Computed values

Ni3Zn [Pmmn]
functional: r2SCAN
ratio of absorption cross-section to particle volume for a small sphere suspended in water at wavelengths of 400 to 700 nm: 19 μm²/μm³
ratio of absorption cross-section to particle volume for a small sphere suspended in water at wavelengths of 700 to 1350 nm: 3.8 μm²/μm³

SrMg3 [Fm-3m]
functional: r2SCAN
ratio of absorption cross-section to particle volume for a small sphere suspended in water at wavelengths of 400 to 700 nm: 19 μm²/μm³
ratio of absorption cross-section to particle volume for a small sphere suspended in water at wavelengths of 700 to 1350 nm: 5.3 μm²/μm³

Ni3Zn3Ge (nickel zinc germanide) [R-3m]
functional: r2SCAN
ratio of absorption cross-section to particle volume for a small sphere suspended in water at wavelengths of 400 to 700 nm: 28 μm²/μm³
ratio of absorption cross-section to particle volume for a small sphere suspended in water at wavelengths of 700 to 1350 nm: 5.3 μm²/μm³

Hf2NbTe2 (hafnium niobium telluride) [I4/mmm]
functional: r2SCAN+rVV10
ratio of absorption cross-section to particle volume for a small sphere suspended in water at wavelengths of 400 to 700 nm: 11 μm²/μm³
ratio of absorption cross-section to particle volume for a small sphere suspended in water at wavelengths of 700 to 1350 nm: 8.0 μm²/μm³

Ca5In2Si2 [Cmce]
functional: r2SCAN
ratio of absorption cross-section to particle volume for a small sphere suspended in water at wavelengths of 400 to 700 nm: 18 μm²/μm³
ratio of absorption cross-section to particle volume for a small sphere suspended in water at wavelengths of 700 to 1350 nm: 7.4 μm²/μm³

CaZnSi (calcium zinc silicide) [P6_3/mmc]
functional: r2SCAN
ratio of absorption cross-section to particle volume for a small sphere suspended in water at wavelengths of 400 to 700 nm: 17 μm²/μm³
ratio of absorption cross-section to particle volume for a small sphere suspended in water at wavelengths of 700 to 1350 nm: 2.6 μm²/μm³

FeNi6Cu intermetallic [P-6m2]
functional: r2SCAN
ratio of absorption cross-section to particle volume for a small sphere suspended in water at wavelengths of 400 to 700 nm: 14 μm²/μm³
ratio of absorption cross-section to particle volume for a small sphere suspended in water at wavelengths of 700 to 1350 nm: 3.9 μm²/μm³

Cu5ZnGa2 intermetallic [I4/mmm]
functional: r2SCAN
ratio of absorption cross-section to particle volume for a small sphere suspended in water at wavelengths of 400 to 700 nm: 21 μm²/μm³
ratio of absorption cross-section to particle volume for a small sphere suspended in water at wavelengths of 700 to 1350 nm: 3.0 μm²/μm³

Sr2Pt4Al3 intermetallic [Cmce]
functional: r2SCAN
ratio of absorption cross-section to particle volume for a small sphere suspended in water at wavelengths of 400 to 700 nm: 22 μm²/μm³
ratio of absorption cross-section to particle volume for a small sphere suspended in water at wavelengths of 700 to 1350 nm: 5.2 μm²/μm³

Ba2Eu2Sb2O [I4/mmm]
functional: r2SCAN+rVV10
ratio of absorption cross-section to particle volume for a small sphere suspended in water at wavelengths of 400 to 700 nm: 11 μm²/μm³
ratio of absorption cross-section to particle volume for a small sphere suspended in water at wavelengths of 700 to 1350 nm: 4.4 μm²/μm³

V3Co3Ga2 intermetallic [Pn-3m]
functional: r2SCAN
ratio of absorption cross-section to particle volume for a small sphere suspended in water at wavelengths of 400 to 700 nm: 9.9 μm²/μm³
ratio of absorption cross-section to particle volume for a small sphere suspended in water at wavelengths of 700 to 1350 nm: 3.8 μm²/μm³

Ba3Zn3In8 intermetallic [Immm]
functional: r2SCAN
ratio of absorption cross-section to particle volume for a small sphere suspended in water at wavelengths of 400 to 700 nm: 14 μm²/μm³
ratio of absorption cross-section to particle volume for a small sphere suspended in water at wavelengths of 700 to 1350 nm: 4.2 μm²/μm³

HfTiBiP [P-3m1]
functional: r2SCAN
ratio of absorption cross-section to particle volume for a small sphere suspended in water at wavelengths of 400 to 700 nm: 12 μm²/μm³
ratio of absorption cross-section to particle volume for a small sphere suspended in water at wavelengths of 700 to 1350 nm: 5.2 μm²/μm³

CaPdAs (calcium palladium arsenide) [P6_3/mmc]
functional: r2SCAN
ratio of absorption cross-section to particle volume for a small sphere suspended in water at wavelengths of 400 to 700 nm: 24 μm²/μm³
ratio of absorption cross-section to particle volume for a small sphere suspended in water at wavelengths of 700 to 1350 nm: 8.6 μm²/μm³

RhIrAl2 intermetallic [P4/mmm]
functional: r2SCAN
ratio of absorption cross-section to particle volume for a small sphere suspended in water at wavelengths of 400 to 700 nm: 16 μm²/μm³
ratio of absorption cross-section to particle volume for a small sphere suspended in water at wavelengths of 700 to 1350 nm: 6.8 μm²/μm³

Sc5In3 intermetallic [P6_3/mcm]
functional: r2SCAN
ratio of absorption cross-section to particle volume for a small sphere suspended in water at wavelengths of 400 to 700 nm: 24 μm²/μm³
ratio of absorption cross-section to particle volume for a small sphere suspended in water at wavelengths of 700 to 1350 nm: 5.5 μm²/μm³